Computed values

compound & functional & remark & result \\
\hline
Ag alloyed with Mg (T = 600 K) & DFT (r2SCAN) & - & free energy of segregation to grain boundaries -0.066 eV; segregation energy at the deepest site -0.066 eV; volume added per dissolved atom 0.629 Å³ \\
Pm-3m LuMg(100) on P-6m2 WN(10-10) & r2SCAN+rVV10 & - & work of separation 3.46 J/m²; shortest distance across 2.11 Å; contact potential -1.86 eV \\
Cmcm TiSi2(001)/I-4 BAsO4(100) interface & r2SCAN+rVV10 & this method failed a lab check: work of separation & work of separation 1.55 J/m² \\
Pm-3m ScF3(110)/P31c Si3N4(10-10) junction & r2SCAN+rVV10 with HSE06 band edges & - & valence offset (film less substrate) -3.96 eV; conduction offset (film less substrate) -1.31 eV \\